Calculated properties

compound; symmetry; system; method; remark; result
aluminium nitride; P6_3mc, hexagonal; cleavage along a (10-10) plane doped with Fe at Al sites, wurtzite, 1.62 Fe atoms/nm² (1 per 4 primitive surface cells), charge-neutral supercell, cleaved across an interlayer spacing of 1.79 Å, both faces terminated by Al and N, Fe at the relaxed surface after cleavage; r2SCAN; "may depend on the slab's thickness; may be a surface state"; ionisation potential of the surface with Fe (vacuum level minus highest occupied level) 5.01 eV
an O vacancy with added NH near the interface of amorphous HfO2 on amorphous InGa3Zn2O8; -; 0.7 Å into the amorphous InGa3Zn2O8 from interface 1; r2SCAN; "one site in one model; shallow levels aren't counted; the passivant doesn't stay bonded at the defect; the defect moves or rebonds away from this site; includes a wider rearrangement of the stack; a more oxidized form may be more stable"; most stable defect charge state with the Fermi energy at the amorphous InGa3Zn2O8 valence-band edge 6 e
V2N; P-31m; C trapped at a vacancy of V, C next to 6 V, host N displaced off the lattice sites; r2SCAN+rVV10 on rescaled r2SCAN geometries; "not checked against measurements; the lowest interstitial has a host atom off its site, which may take a high barrier to reach; in the undisturbed crystal it would dissolve less, bind to vacancies more strongly and perhaps move faster; a site further from the vacancy may bind it more"; "interstitial C–vacancy binding energy without zero-point correction (positive = attractive) -0.02 eV; zero-point-corrected vacancy binding energy E_bind of interstitial C (ZPE from r2SCAN, positive when binding is favorable) -0.02 eV"
indium monoarsenide; F-43m, cubic; under hydrostatic tension; r2SCAN; -; "negative pressure −P at an average linear strain of 12% 8.60 GPa; negative pressure −P at an average linear strain of 14% 8.71 GPa; negative pressure −P at an average linear strain of 16% 8.65 GPa; negative pressure −P at an average linear strain of 18% 8.47 GPa"
bare W(110); -; "surface W atom (bonded to 10 W, and to N of the adsorbate; level with the adsorbate-free surface's top heavy atom; one of 3 alike) beside the adsorbed product of the step NMe2* → NMe* + CH3* (earlier: NMe2 is adsorbed alone), coverage 0.88 per nm²"; r2SCAN on r2SCAN+rVV10 geometries; the product may have lower forms; "Bader effective charge of tungsten in the ground state 0.27 e; Bader charge on W in the core-hole state, including the charge of the hole -0.30 e; range (max − min) of W 4f7/2 shifts over like atoms in the initial-state approximation 0.16 eV"
fluorinated bixbyite Y2O3(111), with 9.3 F per nm²; -; recoil ejection of O from the surface, kick along the outward normal to the O atom, which has 3 O-Y bonds to the surface and lies 0.35 Å below the highest atom, 1.94 nm² cell at 0 K, one trajectory after a recoil of 10.97 eV; r2SCAN molecular dynamics; -; "surface-normal KE of O (t = 4.75 fs) 9.92 eV; surface-normal KE of O (t = 9.96 fs) 7.48 eV; surface-normal KE of O (t = 15.02 fs) 5.30 eV; surface-normal KE of O (t = 22.42 fs) 3.48 eV; surface-normal KE of O (t = 31.33 fs) 2.57 eV; surface-normal KE of O (t = 39.61 fs) 2.17 eV"
F- and NH-terminated amorphous Si3N4 (4.3 and 4.3 per nm², respectively); -; "Br atom (no bond to the surface; accepting 2 H bonds from N) of reacted HBr (split into Br (with no bond to the surface) and H (on N)), surface coverage 0.86 nm⁻²"; r2SCAN on r2SCAN+rVV10 geometries; "one small patch, and a learned potential made the glass; the surface is metastable, as it has a lower form; other products may be lower"; "Bader effective charge of bromine in the ground state -0.71 e; Bader charge on Br in the core-hole state, including the charge of the hole 0.08 e; change in adsorbate Bader electron population from the ground state to the core-hole state (overestimates electron transfer) 0.21"
interstitial H near the interface of SiO2 on Si0.75Ge0.25(001) strained to Si; -; 1.0 Å into the amorphous SiO2 from interface 2, bonded to 1 O at charge +1, bonded to 1 Si at charge -1; HISS; "one site in one model; shallow levels aren't counted; its rebonding leaves an atom further out short of a bond"; "stable charge state at the VBM of Si0.75Ge0.25 1 e; stable charge state at the CBM of Si0.75Ge0.25 -1 e"
Si(110) surface with each topmost Si atom bonded to one H atom; -; "etch step (*Si)(*SiH)SiI2 → the surface without it + SiI2(g) (SiI2 leaving; once the site has reacted with 1 HI), 1.25 nm² surface cell"; r2SCAN+rVV10; its k-points omit Γ, so the gap may be too wide; "slab HOMO energy vs. vacuum before the reaction step -5.56 eV; pre-reaction lowest unoccupied energy level of the slab with respect to vacuum -3.80 eV; vacuum-referenced energy of the slab's highest occupied state after reaction and desorption of any volatile product -5.33 eV"
gas-phase dissociation GaCl2(NMe3) → GaCl(NMe3) + Cl; -; -; CCSD(T)//ωB97X-D3(BJ); not checked against measurements; ΔE_diss(0 K) 2.67 eV
beta-gallium sesquioxide; -; Sr_Ga, charge +1, spin 1, on the Ga site with 6 O at a mean 2.00 Å, about Cs symmetry, nucleus: Ga with 6 O at 1.93 to 2.07 Å, 2.07 Å from the atom with the most spin, mean of 2 alike; DD-PBE0 on HSE06 geometries; "a lower, rearranged state exists; the isotropic part lacks core polarization"; "isotropic hf interaction constant a of ⁶⁹Ga -16.9 MHz; b(⁶⁹Ga) (axial hf term, A∥ = a + 2b) 0.28 MHz"
Pca2_1 Hf0.5Zr0.5O2 (010) slab in vacuum (6 cation layers); -; polar c axis, layer-by-layer Hf/Zr ordering, 2 adsorbed H2O per face per 27 Å² surface unit cell; HSE06 on r2SCAN+rVV10 geometries; "not checked against measurements; sensitive to the arrangement of H; the k-mesh can miss a band edge"; electron affinity averaged over both surfaces 2.30 eV